LaMgNi2Ga2 [P-3m1], at 9 GPa by HSEsol → average DOS within approximately ±0.2 eV of the Fermi level 0.426 states/eV per atom
orthorhombic YLaSi<sub>2</sub> [No. 38], on the lattice of CaLaSi2 by BLYP → theoretical band-gap energy 0.00 eV
tetragonal B<sub>5</sub>N<sub>4</sub>P [No. 82] by AFQMC → cohesion energy 6.128 eV per atom
Ba2IrO6 [Fm-3m] by DFT-LDA (remark: doubtful: it includes the strain energy of another functional's geometry) → E<sub>form</sub> -2.05 eV per atom
trigonal SrCaPCl [No. 156] by LDA (VWN) (remark: doubtful) → direction-averaged hole mass m<sub>h</sub> (harmonic mean) 1.338 m₀
D03-ordered triiron aluminide, +2.4% biaxial strain in the (111) plane by DFT-LDA → magnetic moment 1.55 Bohr magnetons per atom; vs measured: unstrained Fe3Al (Fm-3m): saturation moment per atom 1.3 μB
rhombohedral cobalt monosilicide [No. 166] by GGA-PBEsol → average DOS within approximately ±0.2 eV of the Fermi level 0.736 states/eV per atom, ⟨v<sub>F</sub>⟩ 3.533 10⁵ m/s, polarization-averaged intraband plasma energy 5.397 eV, Drude plasma frequency for light polarized in the basal plane 6.107 eV, bare c-axis plasma frequency ω<sub>p</sub>,c 3.577 eV, ρ<sub>0λ</sub> averaged over transport directions 7.673 10⁻¹⁶ Ω m²
rhombohedral LiTaSe<sub>3</sub> [No. 161] by EV93 (remark: doubtful: the cells may differ in a second way, such as a distortion that only some of them made, so their differences needn't come from the stated change) → theoretical minimum vertical band gap 1.056 eV
monoclinic ZnInGaHfN<sub>4</sub> [No. 6] by HSE → theoretical minimum vertical band gap 1.575 eV, isotropic shear modulus μ (Hill approximation) 61.94 GPa, E<sub>Hill</sub> 163.8 GPa, ν<sub>H</sub> 0.323, aggregate compressional wave velocity V<sub>P</sub> 5.634 km/s, isotropic aggregate V<sub>S</sub> 2.884 km/s
orthorhombic Lu<sub>2</sub>Mn<sub>3</sub>NiGe<sub>4</sub> [No. 21] by GGA-PBEsol → magnetic moment 0.50 Bohr magnetons per atom
GaBP2 [P3m1], +3% biaxial strain in the (0001) plane by r²SCAN → total energy per atom referenced to zero strain 22.09 meV atom⁻¹, avg. in-plane stress (+ = tension) 7.064 GPa
tetragonal RuSi<sub>2</sub> [No. 140] by RPA@PBEsol (remark: doubtful: it includes the strain energy of another functional's geometry) → E<sub>form</sub> -0.26 eV per atom; vs measured: RuSi2 (phase not stated): formation enthalpy -16 kcal/mol (298 K)
monoclinic Nb<sub>5</sub>Hf [No. 12] by r²SCAN → unit-cell edge length a 10.38 Å, b lattice parameter 3.348 Å, cell length c 6.719 Å, ρ 9.535 g/cm³, average distance from each atom to its closest neighbor 2.818 Å, angle β between the conventional lattice vectors a and c 106.5 °
Ca2PtGaO6 [R-3], at 4 GPa by HSE → average DOS within approximately ±0.2 eV of the Fermi level 0.272 states/eV per atom
HfZrRu2Sn2 [P-4m2] by GGA-PBEsol → volume 20.7 A^3/atom
Cs3Li3Bi2 [R-3m] by evGW@r2SCAN → theoretical minimum vertical band gap 2.176 eV
cubic MgCuP [No. 216] by OFR2 → direction-averaged hole mass m<sub>h</sub> (harmonic mean) 0.252 m₀
orthorhombic Ti<sub>4</sub>NiPd [No. 65] by PET-OMat-S (machine-learned potential) → E<sub>form</sub> -0.36 eV per atom
BeO [F-43m], at 8 GPa by r²SCAN → unit-cell edge length a 3.759 Å, ρ 3.129 g/cm³, average distance from each atom to its closest neighbor 1.628 Å, minimum distance from Be to its nearest neighbors 1.628 Å, maximum distance from Be to its first-shell neighbors 1.628 Å, relative change in volume ΔV/V<sub>0</sub> -3.338 %; vs measured: BeO (P63mc) at ambient pressure: density 2.9 g/cm³ (ceramic, 99.5% BeO)
hexagonal YAg<sub>2</sub>Al<sub>3</sub> [No. 191] by TPSS → average DOS within approximately ±0.2 eV of the Fermi level 0.260 states/eV per atom
tetragonal Ag<sub>2</sub>LaPtGa [No. 107], on the lattice of Mg2LaPtGa by GGA-PBEsol → bulk resistivity at room temperature 25.0 micro-ohm cm
tetragonal Mg<sub>4</sub>ZnAl [No. 97] by DFT-LDA → volume 19.3 A^3/atom
monoclinic Zr<sub>3</sub>TiSi<sub>4</sub> [No. 6] by GGA-PBEsol → E<sub>form</sub> -0.96 eV per atom
orthorhombic Ca<sub>2</sub>ZnAsSb [No. 36] by r²SCAN → theoretical band-gap energy 0.87 eV